Formula & System & Functional & Remark & Result \\
\hline
Cl-passivated Ge(001)-(2×1) & reaction SiH2(g) + Cl* → SiH2Cl* (insertion in a surface bond) at a surface Sn atom next to Ge, 2.56 nm² cell & r²SCAN+rVV10 & not checked against measurements; a structure isn't fully relaxed & reactant adsorption energy (negative if bound) -1.89 eV; reaction energy relative to the separated reactants -3.29 eV \\
fluorinated α-Al2O3(0001), with 10.2 F per nm² & ligand transfer F* + AlCl2(CH3) → Cl* + AlFCl(CH3), which hands Cl to a top Al atom (originally bonded to 2 O and 2 F), 1.37 nm² cell & RPBE//r²SCAN+rVV10 & not checked against measurements; the starting site has a lower form & reactant adsorption energy before reaction (negative means binding) -0.66 eV; ΔE_rxn (separated reactants → separated products) 0.03 eV; reaction energy to the adsorbed products, referenced to the separated reactants, excluding desorption -0.17 eV; reaction energy of the product desorption step 0.20 eV \\
α-cristobalite SiO2(101) with a single-silanol density of 4.9 nm⁻² & reaction O-SiH2(NHtBu)* + MeOH → O-SiH2(OMe)* + tBuNH2 (co-reactant's ligand exchange; following O-H* + SiH2(NHtBu)2 → O-SiH2(NHtBu)* + tBuNH2; the grafted Si is bonded to one O of the surface), 1.63 nm² cell & HSE06-D3(BJ)//r²SCAN+rVV10 with a ωB97M-V cluster correction & not checked against measurements & E_ads before reaction (negative = bound) -0.82 eV; ΔE_rxn (separated reactants → separated products) -0.13 eV \\
Cl-terminated Ge(110) & reaction PH3(g) + Cl* → PH2* + HCl(g) (exchange with a surface group; the two bonds swap partners) at a surface Ge atom, 1.36 nm² cell & ωB97M-V//r²SCAN+rVV10 with a CCSD(T) cluster correction & not checked against measurements; includes the strain of a crowded layer & reactant adsorption energy (negative if bound) -0.20 eV; ΔE_rxn from the separated reactants to the separated products -0.04 eV; reaction energy to the adsorbed product state, referenced to the separated reactants, before desorption -0.24 eV; E_des (product) 0.20 eV \\